{"compound": "Pca21-phase Hf0.5Zr0.5O2 doped with 6.25% Gd and 3.12% Ti (cation-site basis) and containing 1.56% compensating O vacancies (O-site basis)", "system": "stress-free, one quasi-random Zr15Hf14Gd2TiO63 cell, uniform polarization reversal with the polar and spacer layers swapping roles", "method": "r²SCAN", "remark": "the same calculation in r2SCAN+rVV10 missed its lab check; real films switch at far lower fields", "theoretical intrinsic coercivity from the steepest slope of the polarization-reversal path, forward [MV/cm]": 9.1, "intrinsic coercive field from the maximum slope of the switching path, backward [MV/cm]": 7.2}
{"compound": "HfO2:Sr (Pca2₁, 6.25% cation-site substitution, 3.12% of O sites vacant for charge balance)", "system": "stress-free, one quasi-random Hf30Sr2O62 cell, uniform polarization reversal with oxygen crossing the cation planes, through Pbcm", "method": "LDA", "remark": "the same calculation in r2SCAN+rVV10 missed its lab check; real films switch at far lower fields", "theoretical intrinsic coercivity from the steepest slope of the polarization-reversal path, forward [MV/cm]": 19.2, "intrinsic coercive field from the maximum slope of the switching path, backward [MV/cm]": 19.2}
{"compound": "polar orthorhombic (Pca21) ZrO2 with Ga on 3.12% of the cation sites, Sc on 3.12% of the cation sites and compensating vacancies on 1.56% of the O sites", "system": "stress-free, one quasi-random Zr30GaScO63 cell, uniform polarization reversal with the polar and spacer layers swapping roles", "method": "PBEsol", "remark": "the same calculation in r2SCAN+rVV10 missed its lab check; real films switch at far lower fields", "theoretical intrinsic coercivity from the steepest slope of the polarization-reversal path, forward [MV/cm]": 6.9, "intrinsic coercive field from the maximum slope of the switching path, backward [MV/cm]": 5.6}
{"compound": "HfO2:Sr (Pca2₁, 3.12% cation-site substitution, 1.56% of O sites vacant for charge balance)", "system": "(001) film at +3% biaxial strain, one quasi-random Hf31SrO63 cell, uniform polarization reversal with oxygen crossing the cation planes, through Pbcm", "method": "PBEsol", "remark": "the same calculation in r2SCAN+rVV10 missed its lab check; real films switch at far lower fields", "theoretical intrinsic coercivity from the steepest slope of the polarization-reversal path, forward [MV/cm]": 16.9, "intrinsic coercive field from the maximum slope of the switching path, backward [MV/cm]": 16.8}